BaPtTeO6 [P312], (11-20) slab, 10.5 Å film by optPBE-vdW (remark: doubtful: the cells may differ in a second way, such as a distortion that only some of them made, so their differences needn't come from the stated change) → valence band maximum below the vacuum level 5.67 eV
Pb2HgS3 [C2/m], (100) slab, 12.0 Å film by DFT-HSE06 → valence band maximum below the vacuum level 4.99 eV
LaAgF4 [P4/mmm], (101) slab, 9.9 Å film by HISS → valence band maximum below the vacuum level 8.10 eV
RbTiSe2 [C2/c], (001) slab, 11.0 Å film by DFT (LDA) → valence band maximum below the vacuum level 3.90 eV
double perovskite calcium magnesium tungstate, (010) slab, 11.1 Å film by DFT-PBEsol → valence band maximum below the vacuum level 5.68 eV
Zn2Cr3O8 [C2/m], (100) slab, 9.5 Å film by rMS-RPBEl → valence band maximum below the vacuum level 5.52 eV
Ca2HfO4 [Pbam], (100) surface, 8.5 Å film by mTASK → valence band maximum below the vacuum level 5.36 eV
C2N2H5Cl [Cmc21], sheet, 1 layer by HISS (remark: doubtful) → valence band maximum below the vacuum level 8.89 eV
ordered Zr0.5Ti0.5O2 [C2/m], (001) slab, 21.7 Å film by DFT-PBEsol → valence band maximum below the vacuum level 6.28 eV
BeZn2SSe2 [Imm2], (100) slab, 5.7 Å film by DFT-r2SCAN → valence band maximum below the vacuum level 5.99 eV
RbBS2, (11-20) thin film, about 8 Å thick, with Na for the outermost Rb by DFT-HSE06 → valence band maximum below the vacuum level 5.71 eV
Cd2OSe [Cmc21], (110) surface, 3.6 Å film by HSEsol (remark: doubtful: this k-mesh is coarse for a metal) → valence band maximum below the vacuum level 6.54 eV
BiNO4 [Aem2], nanosheet, 2 layers by r²SCAN+D3(BJ) → valence band maximum below the vacuum level 8.55 eV
ordered SnS0.2Se0.8 [I4/mmm], (100) slab, 8.4 Å film by TM → valence band maximum below the vacuum level 4.60 eV
Pb4SnSe2Te3 [Imm2], (100) surface, 8.9 Å film by optB88-vdW → valence band maximum below the vacuum level 4.75 eV
Mg2SeI2, Te substituting for Se in a sheet, 1 in 7 by N12-SX → valence band maximum below the vacuum level 6.56 eV
La2AgP2O [C2/m], (110) slab, 12.1 Å film by DFT-r2SCAN → valence band maximum below the vacuum level 3.09 eV
ordered Zr0.6Ti0.4S2 [C2/m], nanosheet, 1 layer by DFT (LDA) → valence band maximum below the vacuum level 6.37 eV
rubidium hydrosulfide (RbHS) [P21/m], (010) slab, 20.2 Å film by DFT-r2SCAN → valence band maximum below the vacuum level 4.84 eV
silver orthotellurate (Ag6TeO6) [R-3], (11-20) slab, 5.1 Å film by DFT-HSE06 → valence band maximum below the vacuum level 5.51 eV
GeBi2S2Te2 [R3m], nanosheet, 1 layer by rVV10 (remark: doubtful) → valence band maximum below the vacuum level 4.84 eV
MgGe2I6 [C2/m], nanosheet, 2 layers by rSCAN → valence band maximum below the vacuum level 5.99 eV
rock salt silver chloride, (001) slab, 13.6 Å film by DFT-r2SCAN → valence band maximum below the vacuum level 5.63 eV; vs experiment: AgCl (Fm-3m): ionisation energy 6 eV (photoemission threshold)
ordered In0.25Al0.75P0.75As0.25 [Cm], (010) slab, 6.0 Å film by DFT-HSE06 → valence band maximum below the vacuum level 5.91 eV